Calculated properties

Within rev-vdW-DF2, the Ti(HF)(NH)F2 adsorbate on the N/Ti-terminated TiN(100) facet (remark: some starts fell apart, so it may be short-lived) is found to have a shortest bond from adsorbate Ti to surface N of 1.94 Å, a shortest bond from adsorbate Ti to surface Ti of 2.75 Å, a shortest bond from adsorbate F to surface Ti of 2.18 Å, a shortest bond from adsorbate N to surface Ti of 2.09 Å, a longest Ti-F bond length within the adsorbate of 2.40 Å and a F-H bond length within the adsorbate of 1.02 Å.